Calculated properties

interstitial-type O defect near the boundary of non-crystalline HfO₂ on non-crystalline InGaZn₄O₇, 1.9 Å from interface 1 in a-HfO₂, coordinated by 2 Hf and 1 O in the +2 charge state and by 4 Hf in the -2 charge state by HISS (remark: one site in one model; the same calculation in HSE06 missed its lab check) → effective correlation energy U for defect charge q = 0 1.03 eV, effective correlation energy U for defect charge q = -1 -0.77 eV
amorphous multicomponent oxide with In, Ga and Zn cations in a mole ratio of 5:1:3, O atom (neighbours Ga at 1.90 Å (which has 5 O), Zn at 2.00 Å (4 O), In at 2.22 Å (5 O), In at 2.30 Å (5 O)), quenched structure 3, no defects, broadening of 1 eV, energy axis shifted so the ZnO peak matches experiment by r²SCAN with a full core hole (remark: not checked against measurements; a learned potential made the glass) → absolute height of the 1st of 2 peaks in the oxygen K-edge absorption spectrum 1.30 Mb, oxygen K-edge photoabsorption cross section at peak 2 of 2 0.81 Mb
NH3 adsorbed on Si-terminated ZrSi2(021) (axes c < a < b) by RPBE//rev-vdW-DF2 (remark: the same calculation in rev-vdW-DF2 missed its lab check on binding energies) → ΔG of adsorption at 200 °C and a pressure of 10 Pa, harmonic adsorbate model 0.67 eV, ΔG of adsorption at 300 °C and a pressure of 10 Pa, harmonic adsorbate model 0.90 eV, ΔG of adsorption at 400 °C and a pressure of 10 Pa, harmonic adsorbate model 1.13 eV
bare TiN(100) surface, reaction aniline → C6H6N* + H* (by C-H scission, on the surface's metal atoms), 1.16 nm² surface unit cell, gas-phase pressure of 10 Pa by transition-state theory on r²SCAN+rVV10 (remark: this method missed its lab check on sticking probabilities; assumes that the H is carried off) → log₁₀ of the net reaction rate per surface site (s⁻¹) at 150 °C, side reactions ignored -3.1, log₁₀ of the net reaction rate per surface site (s⁻¹) at 250 °C, side reactions ignored -1.4, log₁₀ of the net reaction rate per surface site (s⁻¹) at 350 °C, side reactions ignored -1.3, log₁₀ of the net reaction rate per surface site (s⁻¹) at 450 °C, side reactions ignored -1.2
transition state for H penetration into the Cu(111) surface, H overlayer of areal density 15.8 nm⁻² (8 atoms per cell), most weakly held atom between its optimal sites on the surface and no more than 2.15 Å beneath it, remainder left adsorbed by rev-vdW-DF2 → Δr_max of the host atoms (due to all H in the cell) 0.19 Å, host-lattice strain energy per cell due to all H atoms 0.37 eV
β-Si₃N₄(0001) surface terminated with 6.0 NH₂ and 6.0 NH per nm², band of the antisymmetric N-H stretch of weakly hydrogen-bonded NH2 bonded to Si (2 modes per cell) at the reacting site after the step N-H* + Hf(MeCp)2Me(OMe) → N-Hf(MeCp)2(OMe)* + CH4, computational cell 1.5 nm² in area by rev-vdW-DF2 (remark: the product may have lower forms) → bond length averaged over the stretching bonds 1.021 Å
Au₅Sr [P6/mmm, hexagonal], r2SCAN-relaxed structure by LAK + Boltzmann transport with a constant mean free path (remark: the same calculation in r2SCAN missed its lab check) → single-band carrier concentration at 295 K from the absolute value of the mean RH 2.32 ×10²² cm⁻³, Hall mobility per nm of mean free path at 295 K 2.16 cm²/Vs
non-crystalline InGaZnO₄ formed by cooling at 270 kelvin per picosecond, In atom (bonded to 6 O at 2.11 to 2.36 Å), quenched structure 7, no defects by LAK on r²SCAN geometries (remark: such values missed their lab check, which had only other elements; a learned potential made the glass; the sign means little, as η is near 1) → ¹¹⁵In NMR quadrupolar coupling parameter C_Q 141 MHz